Calculated properties

| formula | space group | theory | remark | density of states within about 0.2 eV of the Fermi level [states/eV per atom] |
|---|---|---|---|---|
| InGaB2N3Sb | Cm | DFT (r2SCAN) | - | 0.165 |
| CaPt3Cu2 | P6/mmm | TM | doubtful | 0.539 |